According to hybrid DFT (HSE06), Ba<sub>2</sub>NH (R-3m, #166) has a theoretical bandgap of 1.98 eV. According to DFT (r2SCAN), BaAgZnP<sub>2</sub> (I-4m2, #119) has a theoretical bandgap of 0.00 eV. At the r2SCAN, on the structure from r2SCAN+rVV10 level, LiAl(CN<sub>2</sub>)<sub>2</sub> (C2/c, #15) shows a high-frequency dielectric constant calculated with r2SCAN of 3.48. At the DFT (r2SCAN) level, Fe<sub>4</sub>Co<sub>2</sub>IrPt (P4/mmm, #123) shows a maximum atomic magnetic moment μ<sub>max</sub> of 3.24 Bohr magnetons, a magnetisation μ<sub>0M</sub> of 2.05 T, a magnitude of the spin polarization at the Fermi level of 68 % and a ferromagnetic stabilization energy relative to the lowest competing magnetic order of 137.7 meV per magnetic atom. According to HSEsol, Sr3SbCl3 (Pm-3m) has a theoretical min. direct gap of 2.30 eV, a theoretical band-gap energy (incl. SOC) of 2.13 eV, a crystal density of 3.38 g/cm^3 and an energy relative to the most stable decomposition products of 95 meV per atom. At the r2SCAN+U level, K2UReO6 (Fm-3m) shows a crystal density of 7.13 g/cm^3 and a Fermi-level density of states of 0.256 per eV per atom. At the r2SCAN+rVV10 level, HfPtGe (Pnma, #62) shows a crystal density of 14.86 g/cm^3, an energy relative to the most stable decomposition products of 77 meV per atom, a cohesive energy of 6.60 eV/atom and a Fermi-level density of states of 0.051 per eV per atom. At the DFT (r2SCAN) level, RbNiBr<sub>3</sub> (Pm-3m, #221) shows a crystal density of 4.69 g/cm^3, an energy relative to the most stable decomposition products of 66 meV per atom and a cohesive energy of 3.05 eV/atom. According to DFT-PBE, SrTa<sub>2</sub>O<sub>6</sub> (P-3, #147) has a ΔH<sub>f</sub> of -3.01 eV/atom. At the DFT (r2SCAN) level, Cu<sub>2</sub>WO<sub>5</sub> (P-1, #2) shows a net spin moment of 0.00 μB/atom. According to DFT (r2SCAN), Ti<sub>5</sub>RhSb<sub>3</sub> (P6<sub>3</sub>/mcm, #193) has a cell volume per atom of 17.9 Å³/atom. At the DFT (r2SCAN) level, KSrAlH<sub>6</sub> (F-43m, #216) shows a ΔH<sub>f</sub> of -0.42 eV/atom. According to DFT (r2SCAN), LiMnCr<sub>3</sub>S<sub>6</sub> (C2, #5) has a maximum atomic magnetic moment μ<sub>max</sub> of 4.31 Bohr magnetons, a magnetisation μ<sub>0M</sub> of 0.86 T and a ferromagnetic stabilization energy relative to the lowest competing magnetic order of 3 meV per magnetic atom. At the hybrid DFT (HSE06) level, BaBeSi<sub>2</sub>Te<sub>6</sub> (I4/mcm, #140) shows a theoretical bandgap of 1.51 eV. According to HSEsol, pyrite-type PtP<sub>2</sub> has a theoretical bandgap of 1.85 eV. According to DFT (r2SCAN), K<sub>3</sub>RhF<sub>6</sub> (Fm-3m, #225) has a net spin moment of 0.00 μB/atom. At the DFT (r2SCAN) level, Fe3GaH (Pm-3m) shows a ΔH<sub>f</sub> of -0.09 eV/atom. According to DFT (r2SCAN), Li2MgBi (F-43m) has a net spin moment of 0.20 μB/atom. According to r2SCAN+rVV10, WSeICl<sub>2</sub> (Immm, #71) has a cell volume per atom of 26.7 Å³/atom. According to r2SCAN0, NaLiCl2 (I41/amd) has a net spin moment of 0.00 μB/atom. At the DFT-PBEsol level, Ca<sub>2</sub>Cu<sub>3</sub>O<sub>6</sub> (C2/m, #12) shows a crystal density of 4.39 g/cm^3 and a Fermi-level density of states of 0.37 per eV per atom. According to r2SCAN+rVV10, Gd<sub>2</sub>O<sub>2</sub>IBr (P4mm, #99) has a net spin moment of 0.00 μB/atom. According to DFT-PBE, CsBrCl<sub>2</sub> (R-3m, #166) has a ΔH<sub>f</sub> of -1.12 eV/atom. At the DFT-PBE level, La<sub>2</sub>IrSi<sub>3</sub> (Fmmm, #69) shows a theoretical bandgap of 0.00 eV. According to DFT (r2SCAN), Li2EuAlO4 (I-42m) has a cell volume per atom of 10.5 Å³/atom. At the r2SCAN+rVV10 level, Mn<sub>2</sub>CuSb<sub>2</sub> (P-6m2, #187) shows a ΔH<sub>f</sub> of -0.05 eV/atom. According to DFT (r2SCAN), KNaMg<sub>2</sub>F<sub>6</sub> (Fm-3m, #225) has a net spin moment of 0.00 μB/atom. According to DFT (r2SCAN), In<sub>2</sub>Ga<sub>3</sub>P<sub>3</sub>S<sub>3</sub> (Pmm2, #25) has a crystal density of 4.09 g/cm^3, an energy relative to the most stable decomposition products of 32 meV per atom and a cohesive energy of 3.54 eV/atom. At the r2SCAN+rVV10 level, PbBiO2Br (I4mm) shows a crystal density of 8.69 g/cm^3, an energy relative to the most stable decomposition products of 12 meV per atom and a cohesive energy of 3.94 eV/atom. According to r2SCAN, harmonic, YPdAs (P-62m, #189) has a lowest optical phonon frequency ω<sub>opt</sub>(Γ) in r2SCAN (< 0 if imaginary) of 63 cm^-1, an ω<sub>max</sub>(Γ) (r2SCAN, no LO-TO splitting) of 218 cm^-1, a min. cell-doubling phonon freq. (r2SCAN, imaginary as negative) of 47 cm^-1, a max. imag. phonon freq. (r2SCAN, listed as negative, 0 if none) of 0 cm^-1, a phonon cutoff frequency from r2SCAN of 222 cm^-1 and a mean vibrational frequency from the r²SCAN functional of 134 cm^-1. At the r2SCANh level, Li2BaSrP2 (P-3m1) shows a cell volume per atom of 23.8 Å³/atom. According to DD-r2SCANH with spin-orbit coupling, Sr<sub>2</sub>LuAsO<sub>6</sub> (C2/m, #12) has a smallest vertical gap relative to the band gap E<sub>g</sub>, both from DD-r2SCANH of 0.00 eV.